Within PBEsol + non-self-consistent spin-orbit coupling on rescaled r²SCAN geometries, a free-standing [110] nanowire (d = 1.49 nm) of purple plague (AuAl₂) (Fm3̄m) (41-atom Al₂₇Au₁₄ repeat unit, axial transport at 300 K) (remark: not checked against measurements; partly reconstructed from the ideal cut) is found to have a conductance in the ballistic limit of 10.6 G₀, a Sharvin conductance per unit area of 0.472 ×10¹⁵ S/m², a (G_bal/A)/(G_bal/A)_bulk of 0.710 and a relative conductivity σ/σ_bulk (constant-τ approximation, same τ for both) of 0.429.
Within rev-vdW-DF2, SiH₂Cl adsorbate on delta-Ni₂Si(100) indexed with b < a < c, Ni termination, precovered with PF₃ at 2.9 nm⁻² (lateral cell area: 1.05 nm²) (remark: the layer rearranges into a higher form than its reference, and a lower one may exist) is found to have a net QTAIM charge on the adsorbate of 0.10 e, an adsorption-induced work function shift Δφ of -0.01 eV and a highest harmonic wavenumber of the adsorbate of 1577 1/cm.
B replacing Be next to Li replacing Be in wurtzite beryllium oxide (most favourable atomic arrangement for each defect charge) was studied in HSEsol (remark: the pair may not be bound; not checked against measurements), where its ΔV_rel (q = -2, E_F = E_V) equals 10.7 Å³, its relaxation volume of the defect with charge -2, electron chemical potential at the CBM equals -5.1 Å³, its gradient of formation energy against tensile biaxial strain, (001) plane, charge -2, p-type limit (E_F at VBM) equals -405 meV/%, its strain sensitivity of the defect formation energy under [100] uniaxial tensile stress, signed minimum over orientations (q = -2, Fermi level at VBM) equals -186 meV/% and its maximum strain derivative of the defect formation energy over orientations, uniaxial tension along [100], charge state -2, Fermi level at the VBM equals -89 meV/%.
Within DFT (r2SCAN), an O atom (bonded to 1 Ga and 2 Zn; 2.68 Å from the defect) at interstitial H (charge -1; as H on metal; nearest metals Zn at 1.6 Å, Ga at 2.6 Å, Zn at 2.7 Å, Zn at 3.0 Å and Ga at 3.0 Å) in a-GaZnO (Ga:Zn = 1:5) (remark: such values missed their lab check; a learned potential made the glass; usually not the lowest form at this charge; includes a lasting rearrangement of the glass) is found to have a ¹⁷O quadrupolar coupling constant C_Q of 5.09 MHz and an EFG asymmetry parameter η of 0.55.
H in an interstitial position in indium gallium zinc oxide (ZnInGaO₄) (R3m) (modeled as ordered, q = +1 defects at 1E20/cm³, no phonon scattering by electrons or holes) was studied in HSE06 (partly with r²SCAN force constants) + T-matrix and Boltzmann transport (remark: the same calculation in r2SCAN missed its lab check on dopants that give free carriers; the defect's scattering is probably a little low; the real, disordered material conducts heat much less well; rough, as an atom is too loosely held to be harmonic), where its c-axis lattice thermal conductivity κ_L at 300 K equals 14.0 W/(m K).
Within PBEsol with a finer k-mesh on r²SCAN+rVV10 geometries, a shorted capacitor of polar (Pca21) Hf0.5Zr0.5O2 (001) between W(110) electrodes (8 cation planes thick, ordered alloy, at +1% biaxial strain, bcc W strained to fit the film, abrupt single-domain model, polarization counted from cubic fluorite) (remark: the same calculation in r2SCAN+rVV10 missed its lab check; includes any change in the interface's bonding) is found to have a switching-induced shift of the electron injection barrier (P away from minus toward the electrode) of -0.50 eV.
Within rev-vdW-DF2, a bilayer of α-In2Se3-type In2Te3 (fourfold side up) on α-In2Se3-type In2Te3 (fourfold side down) midway between AbBcA BaCcB and AbBcA CbAaC stacking (atomic planes listed from the bottom, A/B/C for anions and a/b/c for cations) (remark: not checked against measurements; a layer's own planes slip at some shifts, so it may keep its form only by symmetry; sensitive to the choice of valence shells) is found to have a vertical separation between the closest atomic planes of neighboring layers of 3.156 Å.
Within DFT-PBEsol, substitutional Rh (Al site) at the 1/2⟨110⟩ dislocation of 60° character in aluminum (Al) (Fm3̄m) (1/2⟨110⟩(111) slip system, dislocation line along ⟨110⟩, one defect every 8.5 Å along the dislocation) is found to have a nearest-neighbor distance of Rh at the dislocation core of 2.62 Å, a Löwdin Q(Rh), core site of 0.30 e, a distance r from the core center, most stable site of 2.9 Å and an excess Voronoi cell volume at its preferred segregation site in the solute-free core of -2.3 %.
Within r²SCAN with semicore states, an O atom (bonded to 3 In and 1 Ga at 1.85 to 2.41 Å) in amorphous In-Ga-Zn oxide (In:Ga:Zn = 3:2:1) (defect-free, quenched sample 4) (remark: such values missed their lab check; a learned potential made the glass) is found to have a ¹⁷O quadrupolar coupling constant C_Q of 2.53 MHz.
Within DFT (r2SCAN), an interstitial metal atom, Ir, in a-SiN:H with hydrogen concentration of 20 at.% (net charge 0, mean of the cells) (remark: the glass is a bond-switching model) is found to have a Bader charge of Ir at the transition state of migration of -0.27 e.
Within DD-r²SCAN, Sn replacing Si next to H in an interstitial position in alpha-quartz silica (P3₂21) (spin state with total moment 1 μB for defect charge 0 and 0 μB for defect charge -1) (remark: it has rearranged away from the named sites; the carrier changes its orbital on the way; from an extrapolated curve; such barriers missed their lab check, and real ones can be far lower) is found to have a classical electron-capture energy barrier from the crossing of the configuration-coordinate curves, initial charge 0 of 2.40 eV.
tetragonal ZrO₂:Al,Ta (P42/nmc, 6.25% Al and 6.25% Ta relative to all cations) (ε_xx = ε_yy = -2% referred to the polar phase's (001) plane, this phase's own lowest-energy orientation, one SQS realization, Zr₂₈Al₂Ta₂O₆₄) was studied in DFT (r2SCAN) (remark: the same calculation in r2SCAN+rVV10 missed its lab check), where its relative energy with respect to the ferroelectric Pca2_1 film equals 5.8 meV per formula unit.